At the DFT (r2SCAN) level, a sheet of PbSnCl4 (+4% uniaxial strain along a shortest lattice vector, other dimensions held) shows an electron affinity (EA) of 4.30 eV.

According to PET-OMat-S (machine-learned potential), Rb₂Bi₃ (Fmmm, No. 69) has a Voigt–Reuss–Hill shear modulus of 6.37 GPa, an aggregate Young's modulus Y (VRH) of 17.09 GPa, a Hill-averaged Poisson ratio of 0.340, a polycrystalline longitudinal sound velocity of 2.087 km s⁻¹, a shear sound speed (polycrystalline) of 1.027 km s⁻¹ and a ΘD (elastic) of 97.35 K.

According to DFT (PBE), Fe₅Ni (R-3m, No. 166) (+1.6% (11-20) biaxial strain, out-of-plane dimension fixed) (remark: doubtful: the average over energy may be far from the value at the Fermi level itself, and can even change the other way) has a mean density of states in a window of roughly ±0.2 eV centred on EF of 0.915 states/eV per atom and a DOS spin polarization near EF of -57.27 %.

At the r²SCAN+rVV10 level, a sheet of Pb4Te3Se shows a calculated bandgap of 1.43 eV.

At the DFT (r2SCAN) level, Au₂AgSn (Amm2, No. 38) (remark: doubtful) shows a lattice constant b of 6.221 Å and a unit cell dimension c of 10.48 Å.

At the DFT (PBE) level, YScAlN₃ (Imm2, No. 44) shows an average volume per atom of 11.8 A^3/atom.

At the DFT (LDA) level, PtGe2 (Pnnm) (+2% biaxial strain in the (001) plane) shows a mean density of states in a window of roughly ±0.2 eV centred on EF of 0.382 states/eV per atom.

At the LAK level, ordered Sn₀.₅Ge₀.₅ (Pmma, No. 51) (ε = +1.6% along [100], all other strain components zero) (remark: doubtful) shows a mean density of states in a window of roughly ±0.2 eV centred on EF of 0.066 states/eV per atom.

At the DFT (r2SCAN) level, Ba₂SrTi₃O₉ (Cmmm, No. 65) (uniaxial [100] strain of +0.8%) shows a total energy per atom referenced to zero strain of 0.662 meV per atom and a uniaxial stress σ (positive in tension) of 2.361 GPa.

According to DFT (PBEsol), Sc₂MoN₂O₂ (P-6m2, No. 187) has an average volume per atom of 11.9 A^3/atom.

According to GFN1-xTB (tight binding), ordered Sn₀.₂Si₀.₈C (I-4m2, No. 119) (+3.6% shear, axes [100] and [001]) has a reciprocal of the direction-averaged inverse hole effective mass of 0.820 m_e, a total energy per atom referenced to zero strain of 6.702 meV per atom and a shear stress of 5.124 GPa.

At the DFT (r2SCAN) level, YAu₂Tl (Fm-3m, No. 225) (1.5 GPa) shows a minimum optical phonon frequency ω_min at the Γ point (imaginary modes negative) of 70.36 cm⁻¹.

According to PBEsol+U, NbFeSb (niobium iron antimonide) (F-43m, No. 216) has a minimum optical phonon frequency ω_min at the Γ point (imaginary modes negative) of 208.8 cm⁻¹.

At the DFT (PBEsol) level, MgHgZn₂O₄ (Pm, No. 6) shows a crystal density of 6.641 g/cm3, a nearest-neighbor distance averaged over all atoms of 1.998 Å, a length of lattice vector a of 5.425 Å, a lattice constant b of 3.294 Å, a unit cell dimension c of 5.872 Å and a conventional unit cell angle β of 90.85 °.

At the DFT (LDA) level, NbNi (R-3m) shows an E_f of 0.16 eV per atom. When NbNi (phase not stated) is measured, the formation enthalpy is -45.2 kJ/mol.

At the DFT (PBEsol) level, PbSi₂C₃ (Imm2, No. 44) (remark: without LO-TO splitting) shows a maximum zone-center phonon frequency (no LO-TO splitting) of 843 cm⁻¹.